- MoNb2Hf [No. 123], [001], [100] shear strain component = +1.5%: LAK electronic density of states near the Fermi level (within about 0.2 eV) 1.135 states/eV per atom, average Fermi velocity 4.298 10⁵ m/s
- AlP [No. 136]: BLYP energy relative to zinc blende 61.93 meV atom⁻¹
- ZnWO4 [I41/a]: N12 computed band-gap energy 2.18 eV
- SnBaS3 [No. 12]: r2SCAN meta-GGA mean bond length between the Sn site and its 6 nearest neighbours 2.571 angstrom
- In2Bi [P63/mmc]: LDA (VWN) electronic density of states near the Fermi level (within about 0.2 eV) 0.425 states/eV per atom
- GaBNP [No. 156]: vdW-DF-cx computed minimum direct energy gap 0.480 eV
- BiGaMg2O6 [No. 146], -4.5% equibiaxial strain in (10-10): r2SCAN meta-GGA min. optical phonon freq. at Γ (imag. as negative) 182.2 cm-1, average ε∞ 4.468, mean long-wavelength refractive index 2.114
- LiSb3O4I2 [No. 38]: DFT (PBEsol) electron band mass 0.33 m0
- WGeSi [P4/mmm]: vdW-DF2 average volume per atom 15.7 Å³/atom
- Tl3KSr2O4 [No. 8]: HSE12 computed band-gap energy 2.51 eV
- Ta2CrRuN2 [P4mm]: HSE06 hybrid DFT average volume per atom 11.3 Å³/atom
- Mg2Ba3As4 [No. 12], pressure: 4.5 GPa: r2SCAN0 computed band-gap energy 0.31 eV
- Al4Cu2NiCoPt2 [No. 8]: r2SCAN meta-GGA ΔHf -0.47 eV/atom
- SnGe3C2 [P3m1], at 2.5 GPa: r2SCAN meta-GGA average volume per atom 16.6 Å³/atom
- TlSe-type GaInTe2 [No. 140], +2% equibiaxial strain in (110): HSE06 hybrid DFT computed minimum direct energy gap 0.326 eV, strain-induced change in total energy 3.823 meV atom⁻¹, mean biaxial stress (tension positive) 1.011 GPa
- HgAl2Se4 [P-42m]: r2SCAN meta-GGA (remark: without LO-TO splitting) highest-frequency Γ mode without LO–TO splitting 396 cm-1